Simulation summary

When SO2Cl2 (Fdd2) (at 6 GPa) is calculated with rVV10, the computed minimum direct energy gap is 3.429 eV. We ran HSE06 on Ba2Sn3O8 (C2/m) (-0.75% biaxial strain in the (001) plane) and found that its computed minimum direct energy gap is 4.488 eV, its strain energy is 0.786 meV/atom and its average in-plane stress (tensile positive) is -1.047 GPa. We ran optB86b-vdW on rhombohedral Ge5Si3 (No. 160) (+1.2% uniaxial strain along [11-20]) and found that its computed minimum direct energy gap is 0.499 eV. When triclinic PtBaSe6 (No. 2) is calculated with PBEsol, the computed minimum direct energy gap is 0.552 eV.